GGA-PBE predicts that C14 CdCu2 has a D(E) averaged from about 0.4 eV below to about 0.4 eV above EF of 0.356 states/eV per atom. MS2 gives trigonal ZnTa2S4 in P-3m1, No. 164 (remark: doubtful) a D(E) averaged from about 0.4 eV below to about 0.4 eV above EF of 0.158 states/eV per atom. GGA-PBEsol gives a nitrogen dopant on a carbon site in tetragonal NbSiC2 in P-4m2, No. 115 (on 1 of 16 sublattice sites) a D(E) averaged from about 0.4 eV below to about 0.4 eV above EF of 0.501 states/eV per atom. GGA-PBEsol gives B substituting for C in Ti5C2N3 in R-3m (16.7% B) a D(E) averaged from about 0.4 eV below to about 0.4 eV above EF of 0.318 states/eV per atom. LDA gives hexagonal NbTa5N6 in P-62m, No. 189 a D(E) averaged from about 0.4 eV below to about 0.4 eV above EF of 0.113 states/eV per atom. optB88-vdW predicts that a tantalum dopant on a zirconium site (site 2 of 2) in orthorhombic MoZr2HfB8 in Pmmm, No. 47 (12.5% Ta substitution) has a D(E) averaged from about 0.4 eV below to about 0.4 eV above EF of 0.249 states/eV per atom. GGA-PBE gives a neutral As vacancy in GaAlNAs in P3m1 (36-atom cell) a D(E) averaged from about 0.4 eV below to about 0.4 eV above EF of 0.130 states/eV per atom. GGA-PBEsol predicts that a neutral nickel vacancy in orthorhombic Al3Ni in Cmmm, No. 65 (48-atom supercell) has a D(E) averaged from about 0.4 eV below to about 0.4 eV above EF of 0.408 states/eV per atom. r2SCAN+D3(BJ) gives monoclinic ordered In3Te3.5Se0.5 in C2/m, No. 12 (dopants close together) a D(E) averaged from about 0.4 eV below to about 0.4 eV above EF of 0.219 states/eV per atom and a defect pairing energy (negative when pairing is favourable) of -0.015 eV. GGA-PBEsol gives L12 Au3Pd in Pm-3m, No. 221 (remark: doubtful) a D(E) averaged from about 0.4 eV below to about 0.4 eV above EF of 0.378 states/eV per atom. TPSS gives Ti2CrN3 in C2/m a D(E) averaged from about 0.4 eV below to about 0.4 eV above EF of 0.377 states/eV per atom, a spin polarisation in the vicinity of the Fermi level of -17.62 % and a maximum local spin moment of 2.197 Bohr magnetons. GGA-PBE gives As substituting for O in RuO2 in P42/mnm (1 in 16) a D(E) averaged from about 0.4 eV below to about 0.4 eV above EF of 0.647 states/eV per atom.